DFT results

## SiHCH3 adspecies on the Si termination of NbSi2(10-12)
r2SCAN+rVV10//rev-vdW-DF2 results
remark: the same calculation in rev-vdW-DF2 missed its lab check
formation energy (against CH4(g), SiH4(g) and H2(g)): -0.74 eV

## Si(CH3)2(N(C(CH3)(NCH(CH3)2))(CH(CH3)2)) adsorbed on Cu(111)
rev-vdW-DF2 results
remark: this method missed its lab check
formation energy (against CH4(g), NH3(g), SiH4(g) and H2(g)): 5.83 eV

## F occupying the oxygen site in a-InGaZnO4 cooled from the melt at 3 K/ps, host O site with Ga/Zn/In/In neighbours originally at 1.85/1.96/2.16/2.38 Å, EF at CB minimum, w.r.t. ½F2 and ½O2
HSE06 results
remark: a learned potential made the glass; not checked against measurements; one site in one model
formation energy (charge +1): -0.04 eV

## NH2 adsorbed on Si-terminated IrSi(011) (axes b < a < c)
rev-vdW-DF2 results
remark: this method missed its lab check
formation energy (against NH3(g) and H2(g)): -0.93 eV